Relaxed structures from a DFT study of these cases:
- an O vacancy with added H near the interface of orthorhombic Hf0.5Zr0.5O2(100) on amorphous Al2O3
- an O vacancy near the interface of orthorhombic Hf0.5Zr0.5O2(100) on amorphous Al2O3

They can include metastable forms and reference structures, such as a clean host or a free molecule. Learned potentials proposed many of the starting structures, and made any amorphous part.

A periodic cell (Al54HHf25O180Zr25, charge -1), relaxed in r2SCAN:
285
Lattice="11.3069 0 0 0.0483 11.343 0 0 0 24.4208" pbc="T T T"
O 6.186 1.596 0.077
O 7.1 3.965 0.052
O 3.619 8.181 0.11
O 7.535 8.674 0.096
O 4.476 10.776 0.086
O 1.378 3.401 0.151
O 4.682 4.481 0.205
O 8.616 6.115 0.151
O 10.078 10.075 0.378
O 8.944 2.172 0.47
O 11.119 6.443 0.505
O 1.797 10.986 0.52
Zr 6.408 11.106 0.937
Zr 4.135 6.388 1.048
Zr 1.897 1.645 1.135
Zr 8.855 4.258 1.147
Zr 11.091 8.31 1.229
Hf 5.529 3.047 1.449
Hf 1.069 5.064 1.412
Hf 9.858 0.617 1.542
Hf 7.541 7.217 1.498
Hf 3.241 9.736 1.454
O 3.775 1.826 1.782
O 8.155 10.944 1.948
O 10.644 4.027 2.047
O 1.537 8.601 2.059
O 5.917 6.171 2.212
O 9.429 7.925 2.414
O 0.398 1.141 2.489
O 2.783 5.646 2.523
O 5.078 10.217 2.458
O 7.295 3.417 2.554
O 6.052 1.22 2.681
O 3.851 8.005 2.724
O 1.618 3.402 2.77
O 8.355 5.676 2.786
O 10.554 10.284 2.854
O 0.355 6.411 3.084
O 7.079 8.541 3.096
O 2.628 10.949 3.105
O 9.373 1.769 3.195
O 4.856 3.944 3.201
Zr 4.333 0.655 3.715
Zr 8.787 9.667 3.709
Zr 11.129 2.902 3.779
Zr 2.098 7.441 3.788
Zr 6.57 5.143 3.862
Hf 7.539 1.857 4.064
Hf 3.053 4.099 4.109
Hf 9.864 6.383 4.075
Hf 5.311 8.667 4.082
Hf 0.787 10.909 4.094
O 3.146 2.034 4.601
O 9.97 4.349 4.634
O 0.919 8.868 4.635
O 7.694 11.127 4.6
O 5.412 6.624 4.681
O 0.119 1.29 5.118
O 2.384 5.838 5.127
O 9.191 8.111 5.092
O 4.666 10.403 5.1
O 6.912 3.546 5.173
O 5.778 1.321 5.34
O 1.284 3.568 5.392
O 8.068 5.854 5.378
O 3.534 8.141 5.372
O 10.348 10.382 5.427
O 8.813 2.033 5.808
O 4.325 4.311 5.823
O 11.099 6.577 5.803
O 6.6 8.856 5.801
O 2.064 11.095 5.814
Zr 1.921 1.803 6.406
Zr 8.711 4.1 6.413
Zr 4.206 6.384 6.41
Zr 10.978 8.645 6.41
Zr 6.486 10.923 6.381
Hf 9.946 0.627 6.722
Hf 5.47 2.89 6.733
Hf 0.939 5.159 6.728
Hf 7.742 7.441 6.727
Hf 3.236 9.716 6.737
O 6.06 6.28 7.244
O 3.764 1.727 7.255
O 10.551 3.992 7.265
O 1.512 8.585 7.282
O 8.298 10.811 7.279
O 0.422 1.126 7.725
O 2.71 5.676 7.714
O 7.231 3.431 7.751
O 9.503 7.964 7.775
O 5.027 10.217 7.756
O 6.134 1.162 7.989
O 1.571 3.412 8.03
O 8.426 5.694 7.994
O 3.882 7.974 7.994
O 10.623 10.222 8.04
O 9.348 1.771 8.463
O 4.867 3.988 8.468
O 0.335 6.305 8.45
O 7.15 8.523 8.492
O 2.641 10.816 8.471
Zr 4.38 0.595 9.033
Zr 11.055 2.897 9.036
Zr 6.607 5.165 9.025
Zr 2.097 7.401 9.007
Zr 8.817 9.749 9.112
Hf 0.796 10.845 9.3
Hf 7.546 1.829 9.431
Hf 3.069 4.017 9.357
Hf 9.838 6.437 9.37
Hf 5.36 8.589 9.409
O 5.33 6.537 9.812
O 3.11 1.966 9.863
O 10.017 4.406 9.948
O 0.903 8.816 9.921
O 7.651 11.143 9.944
O 2.366 5.741 10.243
O 0.114 1.227 10.285
O 6.981 3.599 10.342
O 4.636 10.326 10.39
O 9.251 8.155 10.472
O 8.026 5.927 10.569
O 3.493 8.06 10.644
O 5.656 1.386 10.658
O 1.259 3.508 10.69
O 10.335 10.448 10.679
O 8.86 2.056 11.116
O 4.26 4.226 11.187
O 11.094 6.649 11.205
O 6.638 8.813 11.151
O 2.011 10.949 11.184
Zr 1.823 1.607 11.491
Zr 4.094 6.277 11.607
Zr 8.61 4.19 11.656
Zr 11.046 8.75 11.663
Zr 6.34 10.815 11.833
Hf 0.833 5.101 11.877
Hf 3.386 9.626 12.001
Hf 9.951 0.705 12.111
Hf 7.827 7.405 12.072
Hf 5.318 2.728 12.2
O 5.892 6.605 12.386
O 10.495 4.134 12.573
O 3.362 1.947 12.705
O 8.492 10.777 12.705
O 2.373 5.99 12.752
O 0.364 1.633 12.94
O 7.062 3.443 12.934
O 1.427 8.576 12.881
O 8.431 5.664 13.109
O 6.004 1.044 13.21
O 9.64 8.16 13.219
O 10.964 10.373 13.339
O 3.882 7.814 13.386
H 6.096 10.103 13.719
O 9.386 2.082 13.835
Al 10.948 3.025 13.905
O 1.365 3.895 13.863
O 2.974 10.415 13.911
Al 5.577 7.484 14.013
Al 2.851 2.869 14.121
O 4.383 3.722 14.098
Al 2.147 7.202 14.071
O 7.341 7.763 14.053
Al 9.277 9.843 14.052
Al 1.266 9.905 14.248
Al 7.857 2.788 14.346
O 0.356 6.411 14.496
Al 6.53 0.159 14.695
Al 7.683 5.902 14.727
Al 10.205 7.365 14.797
O 5.854 5.9 14.879
Al 4.253 9.925 15.083
O 8.095 10.552 15.245
Al 4.431 4.998 15.255
O 7.078 1.695 15.424
O 8.036 4.202 15.4
Al 0.993 4.97 15.398
O 2.784 5.775 15.367
O 1.737 8.428 15.352
O 10.805 3.912 15.549
O 5.245 8.451 15.497
O 10.257 9.022 15.514
O 2.347 2.167 15.552
O 0.887 10.981 15.693
O 9.025 6.542 15.813
O 5.22 11.248 15.824
Al 1.746 0.942 16.523
Al 9.344 4.056 16.597
O 3.304 9.964 16.602
Al 11.167 9.972 16.695
O 4.437 4.778 17.01
Al 6.18 8.143 16.988
Al 2.325 8.625 17.015
Al 8.345 10.279 16.957
Al 7.383 1.931 17.109
O 9.132 2.351 17.19
O 1.196 5.202 17.241
O 7.92 8.619 17.333
O 6.68 6.448 17.411
Al 2.951 5.615 17.518
O 9.933 10.905 17.515
Al 4.447 11.034 17.492
Al 8.606 6.872 17.687
O 7.418 0.264 17.761
O 0.556 1.417 17.758
O 6.516 3.179 17.829
O 3.164 7.334 17.809
O 2.889 0.698 17.854
Al 6 4.814 17.868
O 0.842 9.155 17.9
O 5.407 9.398 17.937
O 9.001 5.064 18.017
Al 10.182 1.27 18.114
O 10.38 7.136 18.292
Al 0.248 5.822 18.614
O 5.146 0.324 18.981
Al 1.719 1.078 19.183
O 3.14 5.318 19.34
Al 0.101 8.303 19.347
Al 6.95 0.079 19.465
O 1.257 6.952 19.52
O 5.922 4.911 19.638
Al 5.031 9.177 19.609
O 10.184 2.056 19.735
O 8.007 6.816 19.712
O 1.694 2.816 19.781
O 10.872 4.693 19.783
Al 3.097 7.204 19.791
O 3.257 9.175 19.846
O 5.018 7.445 19.887
Al 9.063 5.112 19.954
O 0.589 11.19 20.007
O 8.736 0.115 20.147
O 9.878 8.898 20.146
O 4.476 2.831 20.34
O 8.152 3.672 20.33
Al 3.069 3.856 20.273
Al 6.343 6.431 20.326
Al 4.524 1.075 20.436
O 6.806 1.618 20.362
Al 0.076 3.146 20.398
O 6.416 10.002 20.355
O 2.843 0.518 20.495
Al 6.303 3.369 20.48
Al 8.598 1.93 20.642
Al 2.095 10.229 20.747
Al 10.278 10.599 20.662
O 0.873 8.917 20.986
Al 8.928 7.699 21.132
O 9.336 5.989 21.557
O 3.07 7.152 21.819
O 5.04 0.298 21.975
O 2.519 4.283 21.953
O 7.762 8.71 22.031
O 0.2 2.732 22.113
O 6.446 6.241 22.068
Al 6.352 10.291 22.103
O 6.245 3.515 22.286
O 8.74 2.047 22.405
O 0.476 6.351 22.441
Al 0.286 8.112 22.421
O 2.806 10.092 22.419
O 10.338 10.558 22.415
Al 2.133 5.894 22.647
O 5.318 8.891 22.56
Al 3.616 8.549 22.803
Al 1.777 2.966 22.908
O 9.879 7.982 22.904
Al 3.66 0.146 23.088
Al 6.609 7.769 23.101
Al 10.062 5.996 23.288
O 2.722 1.589 23.373
Al 7.306 2.487 23.408
Al 10.176 2.462 23.419
Al 6.049 4.977 23.398
Al 8.859 9.58 23.407
O 7.451 10.87 23.391
O 10.027 4.218 23.765
O 0.826 8.93 23.845
Al 0.256 10.676 23.828
O 11.132 1.1 24.241
O 5.911 6.681 24.316
O 2.408 5.836 24.378

A periodic cell (Al54HHf25O180Zr25, charge -1), relaxed in r2SCAN:
285
Lattice="11.3069 0 0 0.0483 11.343 0 0 0 24.4208" pbc="T T T"
O 6.196 1.594 0.088
O 7.109 3.969 0.055
O 8.62 6.124 0.149
O 3.615 8.182 0.101
O 7.514 8.695 0.102
O 4.49 10.761 0.086
O 1.393 3.411 0.162
O 4.687 4.479 0.211
O 10.074 10.08 0.366
O 8.949 2.171 0.459
O 11.126 6.455 0.501
O 1.82 10.99 0.502
Zr 6.417 11.106 0.958
Zr 1.912 1.654 1.143
Zr 4.145 6.391 1.054
Zr 8.864 4.261 1.153
Zr 11.099 8.324 1.234
Hf 1.076 5.074 1.419
Hf 9.87 0.62 1.544
Hf 5.542 3.047 1.46
Hf 7.551 7.221 1.505
Hf 3.257 9.732 1.464
O 3.789 1.82 1.788
O 8.171 10.949 1.95
O 10.659 4.021 2.042
O 1.558 8.588 2.045
O 5.941 6.154 2.21
O 9.447 7.926 2.412
O 0.416 1.137 2.487
O 2.801 5.638 2.519
O 5.095 10.215 2.464
O 7.317 3.409 2.555
O 6.064 1.218 2.694
O 3.879 7.998 2.712
O 1.636 3.395 2.773
O 8.379 5.675 2.782
O 10.581 10.278 2.836
O 0.377 6.402 3.082
O 7.105 8.543 3.095
O 2.647 10.94 3.111
O 9.39 1.764 3.194
O 4.877 3.936 3.207
Zr 4.355 0.643 3.734
Zr 8.814 9.675 3.723
Zr 11.15 2.897 3.781
Zr 2.127 7.427 3.786
Zr 6.603 5.128 3.87
Hf 7.561 1.845 4.082
Hf 3.077 4.084 4.119
Hf 9.887 6.377 4.081
Hf 5.345 8.655 4.092
Hf 0.808 10.904 4.1
O 3.164 2.016 4.622
O 9.995 4.338 4.631
O 0.949 8.866 4.614
O 7.705 11.125 4.609
O 5.453 6.609 4.676
O 0.148 1.287 5.126
O 2.414 5.824 5.119
O 9.221 8.108 5.088
O 4.69 10.391 5.113
O 6.932 3.533 5.184
O 3.576 8.106 5.345
O 5.784 1.31 5.364
O 1.301 3.564 5.392
O 8.108 5.839 5.373
O 10.363 10.383 5.395
O 8.847 2.026 5.806
O 4.34 4.274 5.829
O 11.122 6.561 5.8
O 6.629 8.854 5.795
O 2.077 11.076 5.846
Zr 1.927 1.809 6.414
Zr 8.759 4.088 6.421
Zr 4.247 6.352 6.414
Zr 11.023 8.653 6.403
Zr 6.498 10.927 6.43
Hf 9.982 0.616 6.731
Hf 0.976 5.162 6.731
Hf 7.782 7.441 6.716
Hf 3.272 9.661 6.712
Hf 5.509 2.864 6.773
O 6.112 6.269 7.222
O 1.561 8.467 7.211
O 3.738 1.718 7.343
O 10.604 3.981 7.279
O 8.341 10.807 7.276
O 0.446 1.133 7.743
O 7.271 3.425 7.744
O 2.746 5.669 7.707
O 9.56 7.953 7.76
O 5.057 10.195 7.789
O 6.125 1.166 8.013
O 1.664 3.403 8.039
O 8.476 5.684 7.989
O 3.941 7.933 7.97
O 10.72 10.223 7.995
O 4.916 4.063 8.444
O 7.194 8.516 8.447
O 9.397 1.769 8.458
O 0.387 6.265 8.466
O 2.686 10.548 8.492
Zr 11.136 2.851 9.043
Zr 6.643 5.194 9.014
Zr 2.129 7.427 8.99
Zr 4.146 0.561 9.069
Zr 8.946 9.703 9.053
Hf 7.581 1.836 9.395
Hf 3.14 4.079 9.357
Hf 9.903 6.37 9.375
Hf 5.401 8.627 9.376
Hf 0.892 10.925 9.386
O 5.399 6.59 9.821
O 0.938 8.796 9.918
O 7.783 11.129 9.914
O 10.06 4.35 9.983
O 3.654 2.228 10.233
O 2.461 5.772 10.243
O 7.011 3.6 10.296
O 11.305 1.246 10.433
O 9.305 8.105 10.426
O 4.723 10.37 10.531
O 1.341 3.506 10.638
O 8.071 5.88 10.562
O 3.529 8.107 10.64
O 10.345 10.411 10.622
O 5.92 1.302 10.733
O 6.75 8.87 11.014
O 8.823 2.014 11.183
O 11.131 6.602 11.209
Zr 1.92 1.599 11.342
O 4.418 4.367 11.27
O 2.026 10.843 11.31
Zr 4.119 6.334 11.634
Zr 11.084 8.759 11.647
Zr 6.616 10.872 11.643
Zr 8.588 4.107 11.652
Hf 0.829 5.048 11.88
Hf 7.875 7.41 11.958
Hf 10.085 0.656 12.139
Hf 5.199 2.677 12.079
Hf 3.378 9.572 12.065
O 5.936 6.775 12.379
O 10.462 4.13 12.624
O 2.36 5.977 12.741
O 8.473 10.678 12.68
O 3.401 1.895 12.779
O 1.527 8.537 12.833
O 0.417 1.645 12.939
O 7.003 3.317 12.927
H 5.185 9.805 12.918
O 8.305 5.69 13.125
O 9.635 8.081 13.139
O 11.125 10.345 13.134
O 6.01 0.743 13.229
O 3.883 7.768 13.435
O 7.303 8.337 13.797
O 9.407 2.002 13.884
Al 10.97 2.977 13.912
O 1.356 3.916 13.877
Al 5.646 7.639 13.96
O 2.989 10.39 13.953
Al 2.833 2.857 14.143
O 4.35 3.759 14.141
Al 2.127 7.185 14.064
Al 8.667 9.527 14.051
Al 1.245 9.937 14.172
Al 7.86 2.693 14.314
O 0.312 6.41 14.523
Al 10.147 7.351 14.736
Al 7.687 5.665 14.761
O 5.925 6.022 14.846
Al 6.348 0.301 14.87
Al 4.444 5.096 15.211
Al 4.092 9.876 15.23
O 1.67 8.452 15.318
O 7.757 10.541 15.262
O 8.082 4.078 15.424
Al 0.962 4.96 15.394
O 2.768 5.832 15.371
O 10.026 9.046 15.406
O 6.953 1.793 15.482
O 5.258 8.524 15.493
O 2.248 2.176 15.566
O 10.804 3.863 15.58
O 0.81 10.977 15.638
O 8.879 6.597 15.731
O 5.019 11.274 15.857
Al 1.607 0.957 16.526
Al 11.011 9.975 16.564
Al 9.377 3.935 16.658
O 3.189 9.931 16.723
Al 8.203 10.287 16.948
O 4.428 4.846 16.971
Al 6.112 8.145 17.032
Al 2.165 8.604 17.019
Al 7.317 1.976 17.17
O 1.165 5.223 17.226
O 9.064 2.291 17.307
O 7.848 8.613 17.331
O 6.622 6.448 17.445
O 9.8 10.887 17.422
Al 2.919 5.646 17.476
Al 4.316 11.052 17.565
O 7.271 0.278 17.734
Al 8.546 6.861 17.66
O 0.419 1.366 17.783
O 3.105 7.364 17.789
O 0.67 9.165 17.82
O 2.787 0.737 17.852
O 6.436 3.198 17.908
Al 5.926 4.835 17.918
O 8.982 5.056 17.974
O 5.358 9.432 17.951
Al 10.06 1.149 18.28
O 10.311 7.139 18.26
Al 0.21 5.852 18.587
O 5.054 0.326 19.038
Al 1.621 1.11 19.18
O 3.101 5.348 19.311
Al 11.317 8.331 19.307
Al 6.887 0.119 19.454
O 1.206 7.011 19.473
Al 5.006 9.216 19.634
O 5.841 4.93 19.682
O 7.976 6.801 19.715
O 10.197 2.147 19.797
O 1.669 2.862 19.75
O 10.848 4.754 19.784
Al 3.054 7.236 19.769
O 3.221 9.207 19.844
O 8.815 0.204 19.927
O 4.993 7.477 19.875
Al 9.037 5.145 19.952
O 0.518 11.192 19.979
O 9.803 8.912 20.132
O 8.107 3.715 20.313
Al 3.051 3.888 20.253
Al 6.305 6.449 20.342
O 6.824 1.625 20.375
O 4.443 2.836 20.35
Al 0.083 3.227 20.427
O 6.427 10.034 20.359
O 2.74 0.55 20.506
Al 4.415 1.088 20.477
Al 6.27 3.373 20.487
Al 8.602 2.001 20.633
Al 2.042 10.243 20.745
Al 10.246 10.594 20.656
O 0.805 8.943 20.964
Al 8.897 7.699 21.149
O 9.311 5.994 21.567
O 3.027 7.178 21.796
O 2.516 4.306 21.941
O 4.983 0.298 21.976
O 7.731 8.708 22.036
O 0.22 2.771 22.128
O 6.414 6.251 22.077
Al 6.311 10.311 22.114
O 6.241 3.51 22.294
O 8.746 2.061 22.393
O 0.462 6.352 22.431
Al 0.268 8.11 22.408
O 2.772 10.101 22.412
O 10.279 10.586 22.403
O 5.286 8.896 22.535
Al 2.123 5.909 22.648
Al 3.584 8.559 22.801
Al 1.796 2.99 22.922
O 9.862 7.996 22.885
Al 3.625 0.136 23.127
Al 6.581 7.783 23.11
Al 10.052 6.001 23.296
O 2.735 1.609 23.378
Al 7.316 2.486 23.42
Al 10.185 2.471 23.418
Al 6.047 4.975 23.408
Al 8.837 9.59 23.408
O 7.435 10.884 23.373
O 10.026 4.225 23.766
O 0.812 8.943 23.82
Al 0.245 10.684 23.817
O 11.141 1.103 24.23
O 5.911 6.688 24.325
O 2.413 5.844 24.372

A periodic cell (Al54HHf25O180Zr25, charge +3), relaxed in r2SCAN:
285
Lattice="11.3069 0 0 0.0483 11.343 0 0 0 24.4208" pbc="T T T"
O 6.206 1.567 0.113
O 7.097 3.952 0.092
O 8.607 6.128 0.146
O 3.613 8.175 0.106
O 7.475 8.72 0.122
O 4.485 10.751 0.098
O 1.385 3.401 0.183
O 4.681 4.467 0.231
O 10.063 10.09 0.364
O 8.938 2.167 0.459
O 11.115 6.449 0.517
O 1.808 10.981 0.524
Zr 6.422 11.06 0.929
Zr 4.133 6.375 1.045
Zr 1.906 1.639 1.144
Zr 8.862 4.266 1.137
Zr 11.087 8.331 1.21
Hf 1.065 5.064 1.414
Hf 9.86 0.618 1.534
Hf 5.537 3.023 1.46
Hf 7.529 7.218 1.49
Hf 3.24 9.72 1.456
O 3.783 1.801 1.82
O 8.166 10.938 1.97
O 10.642 4.017 2.068
O 1.536 8.58 2.056
O 5.917 6.17 2.232
O 9.433 7.919 2.41
O 0.399 1.13 2.498
O 2.788 5.628 2.529
O 5.077 10.201 2.48
O 7.305 3.402 2.584
O 6.062 1.202 2.716
O 3.856 7.986 2.725
O 1.625 3.381 2.787
O 8.362 5.669 2.781
O 10.58 10.259 2.83
O 0.366 6.382 3.106
O 7.088 8.533 3.112
O 2.635 10.93 3.126
O 9.379 1.746 3.215
O 4.872 3.926 3.226
Zr 4.342 0.635 3.709
Zr 8.798 9.663 3.679
Zr 11.133 2.888 3.768
Zr 6.584 5.119 3.845
Zr 2.105 7.417 3.767
Hf 9.866 6.374 4.048
Hf 7.543 1.843 4.069
Hf 3.062 4.078 4.1
Hf 5.313 8.654 4.069
Hf 0.792 10.899 4.073
O 3.165 2.011 4.641
O 0.932 8.858 4.634
O 7.698 11.107 4.627
O 9.987 4.34 4.662
O 5.429 6.609 4.7
O 0.143 1.275 5.139
O 2.405 5.818 5.132
O 9.203 8.097 5.087
O 4.678 10.388 5.137
O 6.923 3.535 5.217
O 5.795 1.302 5.396
O 1.291 3.549 5.402
O 8.078 5.837 5.371
O 3.533 8.13 5.369
O 10.343 10.378 5.4
O 8.834 2.027 5.832
O 11.114 6.566 5.807
O 6.599 8.846 5.816
O 4.324 4.275 5.856
O 2.067 11.073 5.852
Zr 11.006 8.633 6.347
Zr 1.95 1.786 6.386
Zr 8.739 4.09 6.388
Zr 4.223 6.36 6.377
Zr 6.512 10.894 6.367
Hf 9.984 0.623 6.688
Hf 5.492 2.878 6.747
Hf 0.947 5.143 6.69
Hf 7.76 7.421 6.683
Hf 3.259 9.697 6.713
O 3.783 1.699 7.324
O 10.573 3.982 7.299
O 6.08 6.261 7.256
O 1.53 8.58 7.287
O 8.331 10.809 7.286
O 2.713 5.654 7.717
O 0.449 1.107 7.758
O 7.272 3.409 7.815
O 9.525 7.951 7.762
O 5.046 10.203 7.829
O 1.607 3.373 8.04
O 8.449 5.68 7.985
O 3.902 7.945 7.971
O 10.684 10.188 7.991
O 6.14 1.162 8.093
O 9.398 1.755 8.486
O 4.898 4.015 8.487
O 0.356 6.279 8.458
O 7.172 8.52 8.465
O 2.692 10.802 8.541
Zr 4.375 0.59 9.046
Zr 11.088 2.874 9.022
Zr 6.623 5.179 8.995
Zr 2.087 7.401 8.957
Zr 8.908 9.682 8.987
Hf 3.067 4.08 9.292
Hf 9.867 6.385 9.343
Hf 5.365 8.608 9.33
Hf 0.803 10.857 9.28
Hf 7.607 1.899 9.408
O 5.388 6.59 9.822
O 7.763 11.168 9.894
O 3.293 2.043 9.968
O 10.023 4.351 9.988
O 0.94 8.839 9.954
O 2.408 5.767 10.246
O 0.193 1.222 10.346
O 6.916 3.595 10.43
O 9.266 8.115 10.432
O 8.066 5.856 10.557
O 3.489 8.098 10.572
O 4.744 10.339 10.623
O 10.296 10.446 10.612
O 1.321 3.521 10.704
O 5.837 1.31 10.866
O 6.712 8.863 11.043
O 8.9 2.021 11.16
O 4.316 4.334 11.17
O 11.107 6.625 11.211
O 2.055 10.985 11.192
Zr 1.923 1.655 11.495
Zr 4.143 6.372 11.574
Zr 11.018 8.765 11.634
Zr 6.737 10.801 11.55
Zr 8.669 4.131 11.667
Hf 0.878 5.116 11.888
Hf 5.34 2.928 12.05
Hf 7.872 7.359 11.966
Hf 3.221 9.551 11.951
Hf 10.117 0.667 12.163
O 5.963 6.649 12.388
O 10.512 4.142 12.641
O 3.546 1.93 12.748
O 2.425 6.071 12.714
O 1.521 8.58 12.8
O 8.467 10.773 12.751
O 0.494 1.674 12.951
O 7.111 3.186 12.976
O 8.316 5.667 13.137
O 11.168 10.382 13.094
O 9.604 8.087 13.151
O 4.018 7.953 13.256
O 5.69 0.058 13.401
H 4.773 0.399 13.397
O 7.232 8.44 13.693
O 9.529 1.962 13.886
Al 11.048 3.016 13.946
O 1.443 3.945 13.854
O 3.09 10.41 13.872
Al 5.674 7.603 13.967
Al 2.941 2.909 14.145
O 4.452 3.825 14.074
Al 2.149 7.2 14.07
Al 8.677 9.508 14.076
Al 1.284 9.974 14.177
Al 7.996 2.632 14.368
O 0.372 6.452 14.514
Al 7.735 5.62 14.806
Al 10.18 7.356 14.758
O 5.979 6.02 14.86
Al 6.378 0.112 15.067
Al 4.482 5.125 15.232
O 2.826 5.874 15.277
O 1.843 8.505 15.278
Al 4.022 9.828 15.309
O 7.808 10.43 15.347
O 7.001 1.675 15.399
O 8.171 4.03 15.426
Al 1.038 4.999 15.406
O 10.115 9.056 15.368
O 2.317 2.133 15.491
O 5.235 8.497 15.491
O 10.88 3.883 15.584
O 0.854 10.998 15.618
O 8.898 6.61 15.715
O 4.969 11.246 15.931
Al 1.642 0.989 16.536
Al 11.052 10.001 16.565
Al 9.448 3.899 16.7
O 3.149 9.947 16.803
O 4.416 4.827 16.971
Al 7.355 1.939 17.128
Al 6.1 8.111 17.067
Al 2.19 8.567 17.062
Al 8.244 10.226 17.052
O 1.232 5.248 17.221
O 9.1 2.243 17.28
O 6.629 6.41 17.436
O 7.851 8.562 17.372
O 9.832 10.862 17.439
Al 2.965 5.627 17.599
Al 4.294 11.053 17.633
O 7.263 0.25 17.713
Al 8.551 6.836 17.719
O 0.428 1.373 17.768
O 6.45 3.187 17.759
O 3.174 7.348 17.793
O 0.676 9.129 17.788
O 2.809 0.796 17.864
Al 5.938 4.801 17.913
O 9.021 5.035 17.973
O 5.362 9.42 17.961
Al 10.08 1.12 18.33
O 10.327 7.128 18.262
Al 0.236 5.856 18.593
O 5.065 0.324 19.069
Al 1.626 1.128 19.19
Al 11.324 8.329 19.308
O 3.134 5.35 19.379
O 1.244 7.026 19.449
Al 6.89 0.133 19.454
O 5.865 4.886 19.669
O 7.991 6.775 19.706
Al 5.04 9.202 19.657
O 10.221 2.178 19.799
O 1.687 2.876 19.758
O 10.877 4.771 19.797
Al 3.081 7.249 19.826
O 8.858 0.224 19.87
O 5.019 7.462 19.884
O 3.248 9.206 19.863
O 0.518 11.189 19.947
Al 9.064 5.137 19.978
O 9.802 8.907 20.127
O 8.117 3.722 20.326
Al 3.071 3.876 20.301
Al 6.317 6.41 20.344
O 6.854 1.633 20.366
O 4.463 2.83 20.388
Al 0.107 3.244 20.446
O 6.468 10.034 20.357
O 2.736 0.552 20.515
Al 4.411 1.085 20.5
Al 6.285 3.363 20.547
Al 8.627 2.015 20.635
Al 10.259 10.588 20.65
Al 2.051 10.244 20.748
O 0.806 8.946 20.957
Al 8.899 7.697 21.154
O 9.315 5.998 21.579
O 3.027 7.181 21.806
O 4.992 0.29 21.985
O 2.528 4.303 21.972
O 7.73 8.693 22.049
O 0.236 2.774 22.142
O 6.408 6.227 22.082
Al 6.32 10.306 22.109
O 6.261 3.486 22.334
O 8.764 2.051 22.396
O 0.461 6.359 22.436
Al 0.269 8.117 22.407
O 2.764 10.106 22.423
O 10.283 10.586 22.396
O 5.283 8.894 22.525
Al 2.119 5.909 22.656
Al 3.582 8.565 22.805
Al 1.806 2.987 22.944
O 9.865 8.001 22.903
Al 3.632 0.134 23.131
Al 6.566 7.77 23.103
Al 10.055 6.006 23.297
O 2.74 1.603 23.41
Al 10.199 2.471 23.413
Al 6.051 4.958 23.423
Al 8.837 9.589 23.401
O 7.442 10.887 23.369
Al 7.346 2.457 23.453
O 10.029 4.226 23.779
O 0.811 8.947 23.824
Al 0.241 10.689 23.81
O 11.142 1.104 24.242
O 5.912 6.676 24.335
O 2.401 5.839 24.383
